amorphous WO3 with 4.1 OH per nm² (a model of tungsten's native oxide), carrying the product of MoO2(acac)2 → MoO2(acac)* + acac*, reaction MoO2(acac)* + H2 → (MoO2(acac)·H2)* (with its H-H bond parted), 1.46 nm² supercell by HSE06-D3(BJ)//r²SCAN+rVV10 (remark: not checked against measurements; a spin crossing wasn't calculated; one patch of a glass that a learned potential made; the path was followed in a higher electronic state; the precursor's own reaction is doubtful) => energy barrier with respect to the adsorbed state 1.62 eV, energy of the transition state with respect to the separated reactants 1.53 eV
β-Si3N4(0001) slab with coverages of 6.0 nm⁻² for Si-H and 6.0 nm⁻² for NH, reaction Si-H* + HfCp(NMe2)3 → Si-Hf(C5H5)(NMe2)2* + HNMe2 (HfCp(NMe2)3 = (cyclopentadienyl)tris(dimethylamido)hafnium), 1.50 nm² supercell by rev-vdW-DF2//r²SCAN+rVV10 (remark: r2SCAN+rVV10 missed its lab check on barriers; a lower path may exist) => energy barrier with respect to the adsorbed state 1.83 eV, energy of the transition state with respect to the separated reactants 1.16 eV
pristine TiN(100), reaction C2H5S2* → C2H4 + HS* + S* at a full inhibitor layer of 1,2-ethanedithiol (bound by ethanedithiol → C2H5S2* + ½ H2; 3.4 per nm²), 1.78 nm² supercell by rev-vdW-DF2//r²SCAN+rVV10 (remark: r2SCAN+rVV10 missed its lab check on layers' densities and losses; a structure isn't fully relaxed; the reference surface relaxed to a lower form) => activation energy barrier 1.64 eV
bare Rh(111) slab, reaction MoCl5 → MoCl4* + Cl* at a full inhibitor layer of butanethiol (bound by BuSH → C4H9S* + ½ H2; 7.0 per nm²), 0.99 nm² supercell by optB88-vdW//r²SCAN+rVV10 (remark: not checked against measurements; a structure isn't fully relaxed; a surface atom is drawn up, over an unknown barrier; from a constrained structure, not a true saddle; its electronic state is in doubt; r2SCAN+rVV10's magnetism here may be an artefact; the adsorbed precursor is ionized, so this holds only at about one per cell) => energy barrier with respect to the adsorbed state 4.73 eV
bare Pt(111) slab, reaction C5H14NSi* → CH2* + C4H12NSi* at a full inhibitor layer of (dimethylamino)trimethylsilane (bound by SiMe3(NMe2) → SiC5H14N* + ½ H2; 1.8 per nm²), 1.67 nm² supercell by optB88-vdW//r²SCAN+rVV10 (remark: r2SCAN+rVV10 missed its lab check on layers' densities and losses) => activation energy barrier 0.80 eV
OH-terminated amorphous InGaZnO4 (6.9 OH nm⁻²), reaction O-H* + Ru(dmbd)(CO)3 → O-Ru(CO)3(dmbd·H)* (Ru(dmbd)(CO)3 = tricarbonyl(2,3-dimethylbutadiene)ruthenium), 1.16 nm² supercell by r²SCAN+rVV10 (remark: this method missed its lab check on barriers; a lower path may exist; one patch of a glass that a learned potential made; the slab has a lower form) => energy barrier with respect to the adsorbed state 1.73 eV, energy of the transition state with respect to the separated reactants 0.80 eV
OH-terminated amorphous SiO2 (4.1 OH nm⁻²), reaction O-H* + Ir(MeCp)(chd) → O-Ir(MeCp)(chd·H)* (Ir(MeCp)(chd) = (1,3-cyclohexadiene)(methylcyclopentadienyl)iridium), 1.45 nm² supercell by ωB97M-V//r²SCAN+rVV10 (remark: r2SCAN+rVV10 missed its lab check on barriers; one patch of a glass that a learned potential made; the saddle may be that of another motion; the slab has a lower form) => energy barrier with respect to the adsorbed state 1.07 eV, energy of the transition state with respect to the separated reactants -0.10 eV
bare W(110) slab, reaction CH3S* + H2 → MeSH + H* at a full inhibitor layer of methanethiol (bound by MeSH → CH3S* + ½ H2; 8.1 per nm²), 1.48 nm² supercell by r²SCAN+rVV10 (remark: this method missed its lab check on layers' densities and losses; a higher saddle may lie on the way) => energy barrier with respect to the adsorbed state 1.32 eV, energy of the transition state with respect to the separated reactants 1.26 eV